Within r²SCAN+rVV10, the band of the Ge-Si stretch of SiH3 bonded to Ge (mixed with the motion of the slab's own bonds; one mode per cell) at the reacting site before the step SiH3* → SiH* + H2(g) (at two bonded surface atoms (Ge-SiH3 and Ge-H)) on otherwise H-covered Si(110) (1.3 nm² cell) is found to have an average length of the bonds undergoing the stretching vibration of 2.391 Å and a longitudinal Cartesian force constant between the bonded atoms of 8.0 eV/Å².

the gas-phase dissociative electron attachment e⁻ + LaCl2(NMe2) → LaCl(NMe2)⁻ + Cl was studied in ωB97M-V//ωB97X-D3(BJ) (remark: not checked against measurements), where its thermochemical onset at 0 K equals 4.59 eV.

Within r²SCAN+rVV10, the perovskite modification of CaTiO₃ ((001)-oriented film, in-plane lattice constants fixed to those of LaNiO₃, space group P21/m) (remark: not checked against measurements) is found to have a fractional contribution of oxygen to the valence band edge of 0.96, a normalised weight w_Ti at the conduction band edge of 0.94 and a normalised weight w_O at the conduction band edge of 0.05.

An O atom (bonded to 3 Ga; 3.52 Å from the defect) at an O vacancy (charge +2; the missing O was bonded to 3 Ga; nearest metals Ga at 2.1 Å, Ga at 2.4 Å, Ga at 3.0 Å, Ga at 3.2 Å and Ga at 3.5 Å) in amorphous Ga2O3 was studied in HSE06 on r²SCAN geometries (remark: such values missed their lab check; a learned potential made the glass; the structure isn't a minimum in HSE06; includes a lasting rearrangement of the glass), where its ¹⁷O quadrupolar coupling constant C_Q equals 6.27 MHz.

gaseous ZnF2⁺ (doublet, cation of: zinc difluoride) was studied in ωB97X-D3(BJ), where its central atom–ligand distance d(Zn–F) equals 1.760 Å and its angle F-Zn-F equals 180 degrees.

Within ωB97M-V//r²SCAN+rVV10, bis(N,N'-diisopropylacetamidinato)magnesium adsorbed on α-cristobalite SiO2(101) with 4.9 single silanols per nm² (coverage 0.61 per nm², intact) (remark: the same calculation in r2SCAN+rVV10 missed its lab check; at best metastable, as a reacted form is lower in r2SCAN+rVV10) is found to have an E_slab+ads − E_slab − E_ads,free of -1.55 eV.

gaseous SiH2(py) (name: dihydrido(pyridine)silicon) was studied in ωB97M-V//ωB97X-D3(BJ), where its change in cation energy upon geometry optimization from the neutral structure equals -0.56 eV and its change in anion energy upon geometry optimization from the neutral structure equals -0.27 eV.

Within r²SCAN+rVV10, a free-standing (010) film of 12 cation layers cut from polar orthorhombic (Pca21) HfO2 (polar axis c, bare) (remark: not checked against measurements) is found to have a surface energy per unit area (mean of both faces) of 2.33 J/m^2, an energy measured from that of the bulk P21/c monoclinic structure of 363.8 meV per cation, a parent-crystal ΔE vs. bulk monoclinic (P21/c) of 44.8 meV per cation and an absolute electrostatic potential energy difference between the vacuum regions on either side of the slab of 0.00 eV.

Within PBE0-D3(BJ)//ωB97X-D3(BJ), the gas-phase dissociative ionization e⁻ + SiEtF2 → SiEtF⁺ + F + 2 e⁻ (remark: not checked against measurements) is found to have a thermochemical onset at 0 K of 13.58 eV.

Within optB88-vdW//rev-vdW-DF2, the reaction Ir(EtCp)(CO)2* → Ir(cyclo[C(CHCH3)CHCHCHCH])(CO)2* + H* on Ir(111) (remark: this method puts whole depositions too far uphill) is found to have a ΔE_rxn (species adsorbed separately) of -0.53 eV.

A Zn atom (bonded to 5 O at 1.95 to 2.42 Å) in am-InGaZnO₄ (sample 8, generated by quenching, no defect introduced) was studied in r2SCAN (remark: such values missed their lab check; a learned potential made the glass), where its C_Q(⁶⁷Zn) equals 30.7 MHz and its ηQ equals 0.53.

an adsorbed layer of (CH₃)₃CN on Si-terminated Mo₅Si₃(110) (cell cross-section 1.68 nm^2) was studied in optB88-vdW//rev-vdW-DF2 (remark: not checked against measurements; at best metastable in rev-vdW-DF2; a forced packing, past saturation; may be far too high, as forms that rebuild the surface were set aside), where its coverage-dependent average formation energy per adsorbate, θ = 6.0 nm⁻², relative to CH₄, NH₃ and H₂ in the gas phase equals 4.12 eV.

Within rev-vdW-DF2//r²SCAN+rVV10, the reaction Ga (adatom) + Si (top layer) → Ga (top layer) + Si (adatom) (an adatom's exchange into the top layer) on adsorbate-free Si(001)-(2×1) strained biaxially by −3.0% in the surface plane (periodic surface cell, 2.22 nm²) (remark: not checked against measurements; a bare dimer is flat rather than buckled in some state; a structure isn't fully relaxed) is found to have an activation energy barrier (Ea) of 1.19 eV and an energy barrier of the reverse step of 0.49 eV.

S-site Cr in free-standing 2H-MoS₂ single layer was studied in rev-vdW-DF2, where its preferred charge state when the Fermi level lies at the middle of the band gap equals 0.00 e.

An O atom (bonded to 1 In and 2 Ga; 2.60 Å from the defect) at an O vacancy holding one H (charge -1; as H on metal; the missing O was bonded to 3 In and 1 Ga; nearest metals Ga at 1.4 Å, In at 2.0 Å, In at 2.5 Å, In at 3.6 Å and Ga at 3.9 Å) in amorphous InGaZnO_x (In/Ga/Zn molar ratio 3/1/1) was studied in r2SCAN (remark: such values missed their lab check; a learned potential made the glass; metals trap two of the electrons, and in HSE06 such forms are almost never as stable as charge +1), where its ¹⁷O quadrupolar coupling constant C_Q equals 6.19 MHz and its ηQ equals 0.41.

Within LC-ωPBE-D3(BJ)/SMD//B3LYP-D4, F⁻ attack on a Si(OH)F₂-OSiH₃ cluster representing SiO₂ with Si–O bond rupture in aqueous medium (extra explicit waters: 6, etchant: 1 M, mechanism: associative) (remark: this method missed its lab check) is found to have a G_rel of the reactant complex (RC) at 25 °C, with the infinitely separated reactants set to zero of 7.6 kJ/mol, a ΔG for forming the first intermediate, an adduct, from the separate reactants at 25 °C of -12.2 kJ/mol, a free energy of the second transition state (formation of the Si–O bond) relative to the isolated reactants at 25 °C of 14.0 kJ/mol, a G_rel of intermediate 2 (adduct, 25 °C, reference: reactants at infinite separation) of 2.2 kJ/mol, a ΔG(separated reactants → adduct IM3) at 25 °C of 33.3 kJ/mol and a Gibbs free energy of the fourth intermediate (adduct) relative to the separated reactants at 25 °C of 18.4 kJ/mol.

The Oᵢ–B_C center in 4H-SiC [P6₃mc] (4H polytype, charge +2, spin 1/2, on the quasi-cubic site of C, about Cs symmetry, nucleus: Si with 4 C at 1.85 to 1.89 Å, 4.46 Å from the atom with the most spin, mean of 2 alike) was studied in r²SCAN on HSE06 geometries, where its Voronoi spin population of the atom equals 0.010 electrons.

Within rev-vdW-DF2, *CH₃NC(CH₃)NC → *CH₂NC(CH₃)NC + *H over Ru(0001) is found to have a C-H bond length in the transition state (breaking bond) of 1.55 Å, a magnitude of the TS imaginary frequency with the slab atoms held fixed of 935 cm^-1, a q_ads(TS), net Bader charge of -0.77 e and a ΔE_ZPE‡ for the forward reaction of -0.16 eV.

Within HSE06, P42/nmc-phase HfO₂ whose cation sites are 3.12% Al and whose anion sites are 1.56% F (stress-free, Hf₃₁AlO₆₃F SQS supercell, one configuration) (remark: not checked against measurements; the tetragonal cell is distorted, and is tetragonal only on average) is found to have a mean optical dielectric constant of 4.33.

Ca-doped polar orthorhombic (Pca2_1) HfO₂ with Ca on 3.12% of cation sites, compensating vacancies on 1.56% and uncompensated vacancies on 1.56% of the O sites (no applied stress, one quasirandom Hf₃₁CaO₆₂ supercell, single-domain homogeneous reversal, Pbcm-mediated, O crossing from one side of the cation planes to the other) was studied in PBEsol (remark: not checked against measurements), where its polarization switching barrier equals 161.9 meV per formula unit, its end-point energy difference of the switching path (final minus initial) at fixed dopant arrangement equals 8.3 meV per formula unit and its spontaneous polarisation along c, taken as half the switched charge equals 66.2 μC/cm2.

the gas-phase oxygen transfer Ru(tmm)(CO)2 + N2O → RuO(tmm)(CO)2 + N2 (tmm: trimethylenemethane) was studied in ωB97X-D3(BJ) (remark: a species has a lower, rearranged form), where its ΔrS(298 K, 1 bar) equals 10.3 J/(mol K) and its zero-point energy correction to the reaction enthalpy equals -10.3 kJ/mol.

free-standing 2H-WS₂ monolayer with an adsorbed Se atom was studied in rev-vdW-DF2 (remark: such values missed their lab check), where its E(−/0) - E_VBM equals 2.17 eV, its E_CBM - E(−/0) equals -0.31 eV and its ε(0/-1) − E_vac equals -3.76 eV.

Within ωB97X-D3(BJ), gaseous Si2Br6⁻ (doublet, anion of: hexabromodisilane) is found to have a zero-point energy of 0.218 eV, a lowest normal-mode frequency (harmonic) of 8 cm^-1 and an ω_max (harmonic) of 498 cm^-1.

Within rev-vdW-DF2//r²SCAN+rVV10, the removal of one surface atom as AlBr3(g) on AlN(101̄0), bare before modification, with each of 3.2 N per nm² replaced by 3 Br (0.93 nm^2 surface supercell) (remark: not checked against measurements; a rebuilt layer, which a real surface needn't reach; an upper bound) is found to have a ΔE_rem (minimum over sites found, any ligands supplied by the surface) of 2.63 eV.

Within r2SCAN, a Ga atom (bonded to 4 O; 3.34 Å from the defect) at interstitial H (charge -1; as H on metal; nearest metals Ga at 1.6 Å, Zn at 2.6 Å, Zn at 2.9 Å, Zn at 3.0 Å and Zn at 3.0 Å) in amorphous InGaZnO_x (In/Ga/Zn molar ratio 1/1/4) (remark: not checked against measurements; a learned potential made the glass; usually not the lowest form at this charge; without the cell's charged background, about 0.2 eV higher per unit of positive charge; with the core hole its sign may differ) is found to have an initial-state Ga 1s core-level shift (CLS) from the mean Ga binding energy in the defect-free film of -0.01 eV and an initial-state chemical shift of the Ga 1s XPS binding energy from the same atom's defect-free value of 0.04 eV.

La_Zn at the 180° (213̄0) domain wall in wurtzite ZnO (an IDB* broken by a kink at every 2.5 cells, which steps forward by shifting these kinks along, carrying one defect of charge +1 on every 89 Å² of wall) was studied in PBEsol on r²SCAN+rVV10 geometries (remark: not checked against measurements; uncorrected for its images' field, which can attract the wall), where its easier-direction activation barrier for a domain-wall step across the defect equals 0.238 eV, its barrier to the wall stepping through the defect in the less favourable direction equals 0.247 eV, its overall activation energy for the domain wall to cross the defect, easier direction equals 0.588 eV and its Ea for domain-wall motion past the defect (overall, hard direction) equals 0.617 eV.

the gas-phase dissociative electron attachment e⁻ + SiMe3(OCH2CF3) → SiMe3⁻ + OCH2CF3 was studied in PBE0-D3(BJ)//ωB97X-D3(BJ) (remark: not checked against measurements), where its thermochemical onset at 0 K equals 4.13 eV.

Within PBEsol, polar orthorhombic (Pca21) HfO2 with Ce on 12.5% of the cation sites, with the dopants filling adjacent cation planes in turn, normal to the polar phase's c axis (stress-free, Hf28Ce4O64 cell, uniform polarization reversal with oxygen crossing the cation planes, through Pbcm) (remark: not checked against measurements) is found to have a polarization switching barrier of 165.3 meV per formula unit, an end-point energy difference of the switching path (final minus initial) at fixed dopant arrangement of -0.1 meV per formula unit and a spontaneous polarisation along c, taken as half the switched charge of 71.4 μC/cm2.

polar orthorhombic (Pca21) ZrO₂ with Ca on 3.12% of the cation sites and compensating vacancies on 1.56% of the O sites (in-plane lattice fixed to the polar phase's (111) plane at 0% biaxial strain, most stable orientation of this phase, one Zr₃₁CaO₆₃ special quasirandom structure) was studied in LDA (remark: not checked against measurements), where its calculated Eg (counting any defect levels) equals 3.46 eV.

Within LAK on r²SCAN geometries, a Zn atom (bonded to 4 O; 3.19 Å from the defect) at an O vacancy (charge +2; the missing O was bonded to 1 Ga and 3 Zn; nearest metals Ga at 2.1 Å, Zn at 2.2 Å, Zn at 2.3 Å, Zn at 2.7 Å and Zn at 3.2 Å) in amorphous InGaZnO_x (In/Ga/Zn molar ratio 2/1/2) (remark: such values missed their lab check; a learned potential made the glass; includes a lasting rearrangement of the glass) is found to have a C_Q(⁶⁷Zn) of 25.4 MHz.

the reaction Co(acac)3(g) + 9/2 SiH2I2(g) → CoSi2(s) + 5/2 SiI2(g) + 9/2 C2H2(g) + 6 CO(g) + 21/2 H2(g) + 4 I(g) (acac: acetylacetonate) was studied in r²SCAN+rVV10//rev-vdW-DF2 (remark: this method missed its lab check, putting depositions too far uphill), where its reaction energy without zero-point or thermal corrections equals 32.35 eV, its Gibbs free energy change at 200 °C for gaseous reactants and products each at 1 bar equals 15.52 eV, its Gibbs free energy change at 300 °C for gaseous reactants and products each at 1 bar equals 12.51 eV and its Gibbs free energy change at 400 °C for gaseous reactants and products each at 1 bar equals 9.48 eV.

Within r2SCAN, Ru substituting for Ni at the (110) twin boundary in MnP-type NiSi (substituting on the most compressed Ni site, one solute atom per 0.68 nm²) (remark: not checked against measurements) is found to have a solute segregation energy, referenced to a substitutional site in bulk NiSi (negative values favour segregation) of 0.01 eV.